Simulation summary

fluorinated monoclinic HfO2(001) surface with 7.6 bridging F atoms per nm², Zr atom (bonded to 4 Cl, and to O and F of the surface) of intact adsorbed ZrCl4, surface concentration Γ = 0.95 nm⁻² / r2SCAN+rVV10 (remark: one of several forms of this termination; the surface is metastable, as it has a lower form) / shortest bond length Zr-Cl: 2.32 Å / longest bond length Zr-Cl: 2.53 Å / bond length Zr-O (to the surface): 2.08 Å / bond length Zr-F (to the surface): 2.51 Å / height above the adsorbate-free surface's top heavy atom: 1.8 Å
beta-Si3N4, carbon on the silicon site adjacent to boron on the silicon site (CSi–BSi), spin-polarized, total moment 1 μB at charge state 0 and 0 μB at charge state -1, not the lowest-energy structure but a metastable one at charge state -1 / DFT-r2SCAN (remark: the pair isn't bound at some charges; this method missed its lab check) / transition level above valence band (0/-1): 1.08 eV / transition level below conduction band (0/-1): 3.91 eV
Si(CH3)3(N(C(CH3)(NCH3))(CH3))* dissociation to Me-amd* and Si(CH3)3* on a cobalt (0001) surface, Me-amd: N,N'-dimethylacetamidinate / RPBE//rev-vdW-DF2 / energy of the transition state relative to the gas-phase reactant: 2.32 eV
a shorted capacitor of polar (Pca21) Hf0.5Zr0.5O2 (111) between Ru(0001) electrodes, 6 cation planes thick, ordered alloy, hcp Ru strained to fit the film, abrupt single-domain model, polarization counted from cubic fluorite, with Sr in place of all the outermost cations and 1 O removed for each outermost cation at its top interface, polarized toward the top interface / r2SCAN+rVV10 (remark: not checked against measurements) / out-of-plane polarization in the film's middle as a share of the bulk's: 102 %
transition state of the gas-phase ligand exchange Ir(Me-amd)(CO)2 + Al(CH3)3 → Ir(CH3)(CO)2 + Al(Me-amd)(CH3)2, singlet path, step 1 of 2; Me-amd: N,N'-dimethylacetamidinate / ωB97X-D3(BJ) / magnitude of the imaginary frequency: 94 cm-1 / total Hirshfeld charge on the first reactant's atoms: 0.19 e
one Se atom on free-standing monolayer h-BN with a four-atom hole (one B and its three neighbours) / r2SCAN+rVV10 (remark: r2SCAN+rVV10 missed the one such barrier measured; bonds of the sheet break open; only between two bound sites, not for getting free; leaving the opening costs more) / barrier to pass through the sheet from where it lands: 1.02 eV
single W atom adsorbed on a pseudomorphic Pt bilayer on Ru(0001) / r2SCAN+rVV10 (remark: the added element's arrangement is assumed) / energy in the hcp hollow less that in the fcc hollow: 0.115 eV
oxygen vacancy near the a-La2O3/a-SiO2 interface, 1.6 Å deep in the a-SiO2 layer measured from interface 1, bonded to 2 Si / DFT-HSE06 (remark: one site in one model; a metastable level; a nearby site is lower; a lower state of another sort isn't counted; this method missed its lab check) / transition level above valence band of amorphous La2O3 (+1/0): 0.70 eV / transition level below conduction band of amorphous La2O3 (+1/0): 4.02 eV / transition level above valence band of amorphous SiO2 (+1/0): 2.74 eV / transition level below conduction band of amorphous SiO2 (+1/0): 4.74 eV
reaction Al(iPr-amd)(C2H5)* → Al(iPr-amd)* + C2H5* on Al-terminated Ni2Al3(10-11), iPr-amd: N,N'-diisopropylacetamidinate / RPBE//rev-vdW-DF2 (remark: this method puts whole depositions too far uphill) / reaction energy (each species adsorbed separately): 0.24 eV
antipolar orthorhombic Pbca Hf0.5Zr0.5O2 with an aluminum cation fraction of 12.5% and a compensating oxygen-vacancy concentration of 3.12% of O sites, film constrained in plane to the (111) net of the polar phase, biaxially strained by +2%, own lowest-energy orientation, alloy modeled by one Hf14Zr14Al4O62 SQS / r2SCAN+rVV10 (remark: not checked against measurements) / energy relative to the monoclinic film: 38.7 meV per formula unit
HfO2 on InGa3Zn2O8 (both amorphous), O atom (bonded to 1 N at 1.49 Å, 1 Ga at 1.91 Å and 1 Zn at 2.19 Å; bonded to the added N; 6.0 Å into the amorphous InGa3Zn2O8 from the other interface) at an O vacancy with added N (charge +1; 6.7 Å into the amorphous InGa3Zn2O8 from the interface) in a stack / PBEsol ΔSCF on HSE06 geometries (remark: atoms' shifts narrowly missed their lab check; one small model of the interface; includes a wider rearrangement of the stack) / core-level O 1s binding-energy shift (relative to the mean line inside the amorphous InGa3Zn2O8 without the defect): 1.98 eV / initial-state part of the O 1s shift (relative to the mean line inside the amorphous InGa3Zn2O8 without the defect): 1.94 eV / final-state (screening) part of the O 1s shift (relative to the mean line inside the amorphous InGa3Zn2O8 without the defect): 0.04 eV
zinc-blende BN, oxygen on the nitrogen site adjacent to carbon on the boron site (ON–CB), q = +1, C3v / RPBE at r2SCAN's lattice / mean distance from C to 3 N neighbours (for the defect's C): 1.450 Å / mean distance from O to 3 B neighbours (for the defect's O): 1.538 Å
wurtzite GaN (space group P63mc), Fe on Ga's site next to Li on Ga's site, charge -1, spin 3, about Cs symmetry, nucleus: N with 3 Ga at 1.94 to 1.95 Å, 3.31 Å from the atom with the most spin / DFT-HSE06 (remark: a state with opposed spins is lower; not HSE06's ground state) / principal ¹⁴N hyperfine value (smallest in size): -1.14 MHz / principal ¹⁴N hyperfine value (middle in size): -1.41 MHz / principal ¹⁴N hyperfine value (largest in size): 16.9 MHz / core-polarization part of the isotropic ¹⁴N hyperfine coupling: -6.19 MHz
surface-fluorinated monoclinic ZrO2(-111) (F coverage: 18.0 atoms/nm²), reaction Zr(OCH3)* + 3 F* → Zr vacancy + ZrF3(OCH3)(g) at a top Zr atom (originally bonded to 6 F; already out on the surface, 6.4 Å from its lattice site), for a reconstructed variant of the surface, lateral cell area 1.33 nm² / rev-vdW-DF2//r2SCAN+rVV10 (remark: not checked against measurements; includes a rearrangement of the surface; the surface has many rebuilt forms, and lower ones may exist; the surface is metastable, as it has a lower form) / desorption energy of the etch product: 1.89 eV
the aqueous cleavage of the Si-N bond of Si(OH)3-NHSi(OH)3 (a cluster model of silicon nitride) by OH⁻ with N(CH3)4⁺, 3 further explicit waters, etchant at 1 mol/L, its parts already together, associative path / LC-ωPBE-D3(BJ)/SMD//B3LYP-D4 (remark: this method missed its lab check) / Gibbs energy of the product complex relative to the separated reactants (25 °C): -64.2 kJ/mol
reactant-side complex (gas-phase ligand exchange, PtCl2(CO)2 + Al(C2H5)3 → Pt(C2H5)Cl(CO)2 + Al(C2H5)2Cl), in the singlet electronic state / ωB97X-D3(BJ) / entropy at 298 K and 1 bar relative to the separated reactants: -183.3 J/(mol K) / total Hirshfeld charge on the first reactant's atoms: 0.34 e